Simulation summary

We ran r2SCAN+rVV10 on perovskite-type SrTiO3 in which lanthanum replaces 1 of the strontium atoms and aluminum replaces 1 of the titanium atoms in 4 formula units (lowest arrangement found, (001) film clamped to the lattice of LaNiO3, space group P2) (remark: not checked against measurements; for one orientation of the dopants) and found that its strain energy relative to the stress-free cell is 18.1 meV per formula unit, its mean in-plane stress (positive if tensile) is -4.3 GPa and its imposed biaxial strain (positive if tensile) is -1.54 %. We ran PBE0-D3(BJ) on gaseous [GaH2(OtBu)]2 and found that its dipole moment is 0.03 D, its HOMO energy is -7.26 eV, its calculated HOMO-LUMO gap is 6.96 eV, its zero-point energy is 739.8 kJ/mol, its standard entropy at 298 K is 548 J/(mol K) and its harmonic wavenumber of the strongest infrared band is 700 cm-1. We ran transition-state theory with Eckart tunneling on ωB97M-V//ωB97X-D3(BJ) on the gas-phase protolysis Ni(CH2CHCH2)Cp + N2H4 → Ni(NH2NH)Cp + CH3CHCH2 (remark: this method missed its lab check on rates) and found that its log10 of the rate constant in cm³ molecule⁻¹ s⁻¹ (100 °C, high-pressure limit) is -24.7, its log10 of the rate constant in cm³ molecule⁻¹ s⁻¹ (200 °C, high-pressure limit) is -22.6, its log10 of the rate constant in cm³ molecule⁻¹ s⁻¹ (300 °C, high-pressure limit) is -21.1 and its log10 of the rate constant in cm³ molecule⁻¹ s⁻¹ (400 °C, high-pressure limit) is -20.1. When O interstitial in 2:1:3 (In:Ga:Zn) amorphous In-Ga-Zn oxide (Fermi level at the conduction band minimum, against ½O2) is calculated with DD-PBE0 (remark: a learned potential made the glass; not checked against measurements, and a related check on crystals missed), the standard deviation over sites of the formation energy (charge 0) is 0.25 eV and the standard deviation over sites of the formation energy (charge -2) is 0.44 eV. When interstitial O in amorphous Ga-Zn oxide (Ga:Zn = 1:5) (charge -2, as an oxide ion, with O bonded to Zn at 1.96 Å, Zn at 1.99 Å, Zn at 2.00 Å, Zn at 2.06 Å) is calculated with r²SCAN (remark: a learned potential made the glass), the highest harmonic wavenumber of the defect's atoms, with the host held is 506 cm-1 and the Bader charge of that O is -1.28 e. We ran r2SCAN+rVV10 on a free-standing (-101) film of 16 cation layers cut from monoclinic (P21/c) Hf0.5Zr0.5O2 (Hf and Zr in alternate planes, bare) (remark: not checked against measurements; the k-mesh can miss a band edge) and found that its ionisation energy (mean of both faces) is 6.89 eV, its electron affinity (mean of both faces) is 2.59 eV and its calculated band gap (counting any surface states) is 4.30 eV. When an isolated pair of neutral As and Ag atoms (lowest electronic state found, head-on collision, by centre-of-mass energy) is calculated with scalar-relativistic CCSD(T) (remark: not checked against measurements), the distance of closest approach (at 1 eV) is 1.894 Å, the distance of closest approach (at 3 eV) is 1.785 Å, the distance of closest approach (at 10 eV) is 1.592 Å, the distance of closest approach (at 30 eV) is 1.370 Å, the distance of closest approach (at 100 eV) is 1.116 Å and the distance of closest approach (at 300 eV) is 0.887 Å. When the (22-43)[1-100] symmetric tilt grain boundary in hcp Ti is calculated with PBEsol (remark: the same calculation in r2SCAN missed its lab check; the boundary is a wide layer), the grain boundary energy is 0.649 J/m². We ran r²SCAN on an O atom (bonded to 3 Ga; 2.67 Å from the defect) at an O vacancy (charge 0; the missing O was bonded to 3 Ga; nearest metals Ga at 1.3 Å, Ga at 1.8 Å, Ga at 1.9 Å, Ga at 3.2 Å and Ga at 3.4 Å) in am-Ga2O3 (remark: not checked against measurements; a learned potential made the glass; includes a lasting rearrangement of the glass; with the core hole its sign may differ) and found that its initial-state O 1s binding-energy shift (relative to its element's mean in the defect-free film) is -0.23 eV and its initial-state O 1s binding-energy shift (relative to the same atom without the defect) is -0.07 eV. When the gas-phase proton-transfer reaction Ga(CH3)3 + HCOOH → Ga(HCOO)(CH3)2 + CH4 is calculated with ωB97X-D3(BJ), the reaction entropy at 298 K and 1 bar is -41.2 J/(mol K) and the zero-point contribution to the reaction enthalpy is 1.0 kJ/mol. When CH3C(CH3)O on Mo(110) is calculated with optB88-vdW//rev-vdW-DF2 (remark: the same calculation in rev-vdW-DF2 missed its lab check on binding energies), the harmonic free energy of adsorption at 10 Pa (200 °C) is -0.58 eV, the harmonic free energy of adsorption at 10 Pa (300 °C) is -0.29 eV and the harmonic free energy of adsorption at 10 Pa (400 °C) is -0.01 eV. We ran PBEsol ΔSCF on r2SCAN+rVV10 geometries on a surface W atom (bonded to 10 W, and to Cl of the adsorbate; level with the adsorbate-free surface's top heavy atom; one of 8 alike) beside the adsorbed product of the step MoCl4* → MoCl3* + Cl* (earlier: MoCl5 dissociates at its bond to Cl) on uncovered (110) face of tungsten (coverage 0.88 per nm²) (remark: its lab check passed, but had no case like this; the product may have lower forms) and found that its core-level W 4f7/2 binding energy (from the Fermi level, calibrated to one measured line) is 31.21 eV and its core-level W 4f7/2 binding-energy shift (relative to the substrate's own line) is -0.18 eV.